crystal & symmetry & functional & shear modulus (VRH average) [GPa] & E_Hill [GPa] & largest normal-mode wavenumber at the simulation cell's Brillouin-zone center [1/cm] & ΔE_mix vs. P63/mmc Nb₂CuAl₃ and P63/mmc Mo₂CuAl₃ [meV atom⁻¹] & Hill-averaged Poisson ratio & speed of sound (longitudinal, polycrystalline) [km/s] \\
\hline
Nb₃MoCu₂Al₆ & #156 & PET-OMat-S (machine-learned potential) & 93.67 & 231.0 & 527.5 & 0.315 & 0.233 & 6.642 \\